Computed values

monoclinic As2Se3 (P21/c), interstitial B
functional: r²SCAN+rVV10
distance between B and its nearest neighbor Se in the +3 charge state: 1.93 Å
distance between B and its nearest neighbor Se in the +1 charge state: 2.05 Å
distance between B and its nearest neighbor Se in the 0 charge state: 2.05 Å
distance between B and its nearest neighbor Se in the -1 charge state: 2.04 Å